Computed values

We ran rev-vdW-DF2 on Ru(EtCp)2 adsorbed on bare θ-TaN(0001), ending in Ta (undissociated, 1.12 molecules/nm²) (remark: the same calculation in r2SCAN+rVV10 missed its lab check; partly dissociated, with a bond stretched by over 18%; the surface is metastable, as it has a lower form) and found that its energy of adsorption, negative when adsorption is favorable is -5.38 eV.

We ran RPBE-D3//r2SCAN+rVV10 on HNMe2 adsorbed on bare zinc-blende ZnS(110) (coverage 0.82 per nm², intact) (remark: the same calculation in r2SCAN+rVV10 missed its lab check) and found that its energy of adsorption, negative when adsorption is favorable is -1.32 eV.

We ran rev-vdW-DF2 on SiH2I2 adsorbed on Si-terminated Mo3Si(110) precovered with 5.9 I per nm² (1.35 nm² cell) (remark: this method missed its lab check on clean surfaces) and found that its E_ad (negative = bound) is -0.39 eV.

When Si2Cl6 adsorbed on the Ni/Si-terminated (111) surface of NiSi precovered with 0.6 iPr-dad per nm² (1.54 nm² cell, iPr-dad: 1,4-diisopropyl-1,4-diazabutadiene) is calculated with RPBE//rev-vdW-DF2 (remark: the same calculation in rev-vdW-DF2 missed its lab check on clean surfaces), the E_ad (negative = bound) is 0.43 eV.

We ran optB88-vdW//rev-vdW-DF2 on Co(EtCp)2 adsorbed on Si-terminated CoSi2(111) precovered with 2.7 N(CH3)2 per nm² (surface cell area 1.49 nm²) (remark: the same calculation in rev-vdW-DF2 missed its lab check on clean surfaces) and found that its E_ad (negative = bound) is -1.65 eV.

When Ru(C6H6)(tmm) adsorbed on Ru(0001) precovered with 7.5 CO per nm² (1.59 nm² cell, tmm: trimethylenemethane) is calculated with optB88-vdW//rev-vdW-DF2 (remark: the same calculation in rev-vdW-DF2 missed its lab check on clean surfaces), the E_ad (negative = bound) is -1.69 eV and the change in adsorbate binding energy from the clean surface (positive = weakened, negative = strengthened) is -0.04 eV.

We ran RPBE//rev-vdW-DF2 on BH3 adsorbed on Mo(110) precovered with 4.5 N(CH3)2 per nm² (1.12 nm² cell) (remark: the same calculation in rev-vdW-DF2 missed its lab check on clean surfaces; the layer rearranges into a higher form than its reference, and a lower one may exist) and found that its E_ad (negative = bound) is -1.44 eV and its change in adsorbate binding energy from the clean surface (positive = weakened, negative = strengthened) is 1.00 eV.

When RhCl(CO)2 adsorbed on Al/Rh-terminated RhAl(110) precovered with 4.0 C2H5 per nm² (1.01 nm² cell) is calculated with rev-vdW-DF2 (remark: this method missed its lab check on clean surfaces), the E_ad (negative = bound) is -3.04 eV.